Calculated properties

CuNiGe₄ [R3̄m, rhombohedral] | DFT (r2SCAN) | V/N 16 Å³/atom